Computed values

Task: estimate the HSE06 on r2SCAN+rVV10 geometries result for a freestanding (100)-oriented tetragonal Hf₀.₅Zr₀.₅O₂ (P42/nmc) thin film with a thickness of 6 cation layers (clean slab, Hf and Zr on alternating planes, indexed to a 3.6 × 3.6 × 5.2 Å bulk cell) (remark: not checked against measurements; the film left that phase as it relaxed, and what it became depends on the search; the k-mesh can miss a band edge).
Answer: ionisation energy (mean of both faces) 6.71 eV, electron affinity (mean of both faces) 1.59 eV and calculated band gap (counting any surface states) 5.12 eV

Task: estimate the HSE06 on r2SCAN+rVV10 geometries result for a freestanding (001)-oriented tetragonal ZrO₂ (P42/nmc) thin film with a thickness of 6 cation layers (indexed with a = 3.6 Å, b = 3.6 Å, c = 5.2 Å, (2×1) surface cell, unpassivated) (remark: not checked against measurements; the k-mesh can miss a band edge).
Answer: ionisation energy (mean of both faces) 8.33 eV, electron affinity (mean of both faces) 3.32 eV and calculated band gap (counting any surface states) 5.01 eV

Q: What does r2SCAN+rVV10 give for a freestanding (211)-oriented antipolar Pbca HfO₂ thin film with a thickness of 2 cation layers (indices in the a, b, c = 10.0, 5.2, 5.0 Å setting, adsorbate-free) (remark: not checked against measurements; the k-mesh can miss a band edge)?
A: The ionisation energy (mean of both faces) is 6.93 eV, the electron affinity (mean of both faces) is 2.62 eV and the calculated band gap (counting any surface states) is 4.31 eV.